compound & space group & system & functional & remark & mean thermal kink spacing x$_{0}$ (independent-kink estimate, 25 °C) [nm] & mean thermal kink spacing x$_{0}$ (independent-kink estimate, 200 °C) [nm] \\
\hline
Cu & Fm-3m & kink in the step along [011] on the (100) surface, unreconstructed, from the vicinal (29 -5 3) surface with kinks 10.1 Å apart and terraces 9.1 Å wide & DFT-PBEsol & the same calculation in r2SCAN+rVV10 missed its lab check; not converged with the slab's thickness or the k-mesh & 33 & 4.4 \\